Computed values

Compound & System & Functional & Remark & Quadrupole coupling C_Q of ⁶⁷Zn [MHz] \\
\hline
low-density a-InGaZnO₄ model with ρ = 4.75 g·cm⁻³ & Zn atom (bonded to 4 O and 1 H; to 4 O without the defect; 2.15 Å from the defect) at an O vacancy holding one H (charge -1; as H on metal; the missing O was bonded to 3 In; nearest metals In at 1.6 Å, In at 1.9 Å, In at 2.1 Å, Zn at 3.0 Å and Zn at 3.3 Å) & HSE06 on r²SCAN geometries & such values missed their lab check; a learned potential made the glass; it may ionize in a larger cell; metals trap two of the electrons, and in HSE06 such forms are almost never as stable as charge +1 & -18.7 \\